Simulation summary

At the r2SCAN+rVV10 level, tetragonal PaSbTe (P4/nmm, tetragonal) (NM calculation) shows an energy of formation of -0.79 eV per atom.